DFT results

According to HSE06 on r2SCAN geometries, an O atom (bonded to 4 In; to 3 In without the defect; 3.47 Å from the defect) at an O vacancy holding one H (charge +1; as H on metal; the missing O was bonded to 4 In; nearest metals In at 2.1 Å, In at 2.1 Å, In at 2.4 Å, In at 2.5 Å and In at 3.6 Å) in In-Zn-O in the amorphous phase (In:Zn at. ratio 1:1) (remark: such values missed their lab check; a learned potential made the glass) has a ¹⁷O quadrupolar coupling constant C_Q of 3.26 MHz. According to r2SCAN meta-GGA, an O atom (bonded to 1 In, 1 Ga and 1 Zn at 1.84 to 2.17 Å) in amorphous InGaZnO4 (cooled at 3 K/ps) (defect-free, quenched sample 8) (remark: such values missed their lab check; a learned potential made the glass) has a ¹⁷O quadrupolar coupling constant C_Q of -3.68 MHz and an electric-field-gradient (EFG) asymmetry η of 0.64. According to B2GP-PLYP-D3(BJ)//ωB97X-D3(BJ), the gas-phase dissociative ionization e⁻ + ZrF4(OMe2) → ZrF3(OMe2)⁺ + F + 2 e⁻ (remark: not checked against measurements) has a thermochemical threshold Eth(0 K) of 12.47 eV. According to r2SCAN + a Boltzmann size-effect model, Ta3AlC2 (P6_3/mmc, hexagonal) (single-crystalline, (0001) top surface, I ∥ [11-20], specularity parameter p = 0 at all surfaces) (remark: not checked against measurements; its bulk resistivity comes from a calculation that missed its lab check) has a thin-film resistivity at 295 K and 5 nm thickness of 65.6 micro-ohm cm, a thin-film resistivity at 295 K and 10 nm thickness of 47.6 micro-ohm cm and a thin-film resistivity at 295 K and 20 nm thickness of 36.7 micro-ohm cm. At the ωB97M(2)//PBE0-D3(BJ) level, gaseous NiCl2(NMe3) shows a relative energy of the broken-symmetry singlet (triplet = 0) of 27.3 kJ mol⁻¹. According to r2SCAN+rVV10//rev-vdW-DF2, the elementary step RhCl(PF3)* → RhCl* + PF3* on Rh(111) at an O precoverage of 6.0 nm⁻² (periodic surface cell of 1.01 square nanometres) (remark: this method puts whole depositions too far uphill; the slab's lower magnetic state isn't used) has a reaction energy with each species adsorbed separately of -0.55 eV. According to transition-state theory on r2SCAN+rVV10, MoCl5 adsorbed on a full inhibitor layer of bis(dimethylamino)dimethylsilane (bound by SiMe2(NMe2)2 + H* → SiC4H12N* + C2H7N; 2.0 per nm²), less one molecule per cell, on amorphous TiO2 with 4.1 OH/nm² (1.46 nm² periodic slab model) (remark: not checked against measurements; one patch of a glass that a learned potential made; with estimated vibrations) has an Arrhenius Ea for molecular desorption at 400 °C of 1.53 eV, a log10 of the pre-exponential factor for molecular desorption in s⁻¹ at 400 °C of 17.7, a decadic logarithm of the molecular desorption rate constant in s⁻¹ at 250 °C of 2.9, a decadic logarithm of the molecular desorption rate constant in s⁻¹ at 400 °C of 6.2 and a decadic logarithm of the molecular desorption rate constant in s⁻¹ at 550 °C of 8.3. At the r2SCAN+rVV10//rev-vdW-DF2 level, the step from cyclo[C(C(CH2)2)CH(O)CHC(CH2)CHCH]* and O* (initial state) to cyclo[C(C(CH2)2)CH(O)CHC(CH)CHCH]* and OH* (final state) on the Ru(0001) facet (remark: not checked against measurements) shows a reaction energy with each species adsorbed separately of 1.17 eV. According to DD-PBE0, the Cl_O defect in a-In-Ga-Zn-O with a cation ratio of In:Ga:Zn = 2:1:1 (site: O, original bond lengths: O–Zn 1.99 and 2.02 Å, O–In 2.15 and 2.17 Å) (remark: a learned potential made the glass; not checked against measurements; one site in one model) has an energy of reaction of ½Cl2 with the oxygen vacancy of charge 0 to give a filled site of charge +1 (Fermi level at the bottom of the conduction band, negative if energetically favourable) of -1.71 eV and an energy of reaction of ½Cl2 with the oxygen vacancy of charge +2 to give a filled site of charge +1 (Fermi level at the bottom of the conduction band, negative if energetically favourable) of -3.04 eV. At the PBE0-D3(BJ)//ωB97X-D3(BJ) level, gaseous WCl4 (name: tungsten tetrachloride) (remark: not checked against measurements) shows a vertical ionization potential of 8.37 eV, an adiabatic ionization energy (AIE) of 8.09 eV, a vertical electron affinity (VEA) of 1.56 eV, an adiabatic electron affinity (EA_a) of 2.12 eV and an anion vertical detachment energy of 2.80 eV. According to PBEsol on r2SCAN geometries, interstitial Mn in Ti2N (P42/mnm) (remark: not checked against measurements) has a solution energy of Mn relative to bulk Mn of 3.63 eV. According to r2SCAN meta-GGA, Al2O3 (R-3c, rhombohedral) (corundum structure, uniaxial compression along [2-1-10], all other stress components relaxed) has a compressive true stress σ_true at 12% compressive strain of 45.2 GPa, a compressive true stress σ_true at 13% compressive strain of 45.1 GPa and a compressive true stress σ_true at 14% compressive strain of 37.1 GPa. According to r2SCAN + Landauer transport, Zn segregated to the Σ3 (112)[1-10] coherent twin STGB in body-centred cubic Mo (substituted for Mo, areal solute concentration 8.22 atoms/nm²) (remark: this method missed its lab check on pure metals' clean boundaries; may not be converged) has a segregation-induced change in GB specific resistance of 0.398 fΩ m², an area-specific resistance of 1.06 fΩ m², a mean electron reflection probability of 55.9 % and an area-normalised Landauer conductance, G/A of 0.5285 ×10¹⁵ S/m². According to r2SCAN+rVV10, the etch reaction NiF2(s) + Hacac(g) → NiF(acac)(g) + HF(g) of bulk NiF2 (P42/mnm) has a net reaction energy per atom removed of 2.70 eV. At the LAK on r2SCAN+rVV10 geometries level, 2H-WS2 (P63/mmc) with Nb on 2% of the W sites (3.7×10²⁰ cm⁻³) (bulk layered crystal, periodic array of neutral dopants, at the undoped r2SCAN+rVV10 lattice, no spin-orbit coupling) (remark: not checked against measurements) shows a calculated undoped host band gap of 1.193 eV. According to scalar-relativistic CCSD(T), an isolated system of one neutral nitrogen atom and one neutral scandium atom (lowest state found, head-on (180° c.m. scattering), c.m. energies) (remark: not checked against measurements) has a closest-approach distance at 1 eV of 1.282 Å, a closest-approach distance at 3 eV of 1.224 Å, a closest-approach distance at 10 eV of 1.096 Å, a closest-approach distance at 100 eV of 0.731 Å, a closest-approach distance at 1000 eV of 0.3416 Å and a closest-approach distance at 3000 eV of 0.209 Å.